DFT results

marcasite-type osmium diphosphide (space group Pnnm) was studied in the study of doping limits (r²SCAN+rVV10, against HSE06's band edges), where its depth of the n-type pinning level below the bottom of the conduction band equals -1.18 eV, its p-type Fermi-level pinning energy above the valence-band maximum equals -0.54 eV and its minimum of the electron and hole doping limits equals -1.18 eV.

Within the study of doping limits (r²SCAN, against HSE06's band edges), Cu2HgSiS4 (space group Pmn21) is found to have a depth of the n-type pinning level below the bottom of the conduction band of 0.683 eV and a p-type Fermi-level pinning energy above the valence-band maximum of 0.18 eV.

ordered BePbAs0.5P1.5 (space group C2) was studied in the study of doping limits (r²SCAN, against HSE06's band edges), where its depth of the n-type pinning level below the bottom of the conduction band equals -0.01 eV.

Within the study of doping limits (r²SCAN, against HSE06's band edges), Mg2InSbO6 (space group R3) is found to have a depth of the n-type pinning level below the bottom of the conduction band of 0.49 eV and a p-type Fermi-level pinning energy above the valence-band maximum of 2.04 eV.

Li2ZnSnS4 (space group I-42m) was studied in the study of doping limits (r²SCAN, against HSE06's band edges), where its depth of the n-type pinning level below the bottom of the conduction band equals 0.65 eV, its p-type Fermi-level pinning energy above the valence-band maximum equals 0.97 eV and its max(n-type doping limit below CBM, p-type doping limit above VBM) equals 0.97 eV.

Within the study of doping limits (r²SCAN, against HSE06's band edges), LaSbS3 (space group P212121) is found to have a depth of the n-type pinning level below the bottom of the conduction band of 0.71 eV.

Within the study of doping limits (r²SCAN, against HSE06's band edges), half-Heusler ZrNiSn (space group F-43m) is found to have a depth of the n-type pinning level below the bottom of the conduction band of -1.05 eV and a p-type Fermi-level pinning energy above the valence-band maximum of -0.43 eV.

gamma-indium(III) selenide was studied in the study of doping limits (r²SCAN, against HSE06's band edges), where its depth of the n-type pinning level below the bottom of the conduction band equals -0.31 eV, its p-type Fermi-level pinning energy above the valence-band maximum equals 0.60 eV and its minimum of the electron and hole doping limits equals -0.31 eV.

KLiO (space group Cmce) was studied in the study of doping limits (r²SCAN, against HSE06's band edges), where its depth of the n-type pinning level below the bottom of the conduction band equals 0.74 eV and its p-type Fermi-level pinning energy above the valence-band maximum equals -0.13 eV.

NaAlTe2 (space group I-42d) was studied in the study of doping limits (r²SCAN+rVV10, against HSE06's band edges), where its depth of the n-type pinning level below the bottom of the conduction band equals 1.15 eV.

Within the study of doping limits (r²SCAN, against HSE06's band edges), chalcopyrite MgSiP2 (space group I-42d) is found to have a depth of the n-type pinning level below the bottom of the conduction band of -0.44 eV, a p-type Fermi-level pinning energy above the valence-band maximum of 0.29 eV and a minimum of the electron and hole doping limits of -0.44 eV.

thulium oxyselenide (Tm2O2Se) (space group P-3m1) was studied in the study of doping limits (r²SCAN, against HSE06's band edges), where its depth of the n-type pinning level below the bottom of the conduction band equals -0.63 eV and its p-type Fermi-level pinning energy above the valence-band maximum equals -0.59 eV.

Within the study of doping limits (r²SCAN+rVV10, against HSE06's band edges), Ag2HgSnTe2Se2 (space group C2) is found to have a depth of the n-type pinning level below the bottom of the conduction band of -0.146 eV and a p-type Fermi-level pinning energy above the valence-band maximum of 0.23 eV.

Within the study of doping limits (r²SCAN+rVV10, against HSE06's band edges), zinc-blende ZnSe (space group F-43m) is found to have a depth of the n-type pinning level below the bottom of the conduction band of -0.04 eV, a p-type Fermi-level pinning energy above the valence-band maximum of -0.51 eV and a minimum of the electron and hole doping limits of -0.51 eV.

CaAl2Si2-type BaCd2As2 was studied in the study of doping limits (r²SCAN, against HSE06's band edges), where its depth of the n-type pinning level below the bottom of the conduction band equals -0.369 eV and its p-type Fermi-level pinning energy above the valence-band maximum equals -0.60 eV.

Within the study of doping limits (r²SCAN, against HSE06's band edges), yavapaiite-type BaGe(PO4)2 is found to have a depth of the n-type pinning level below the bottom of the conduction band of 1.79 eV.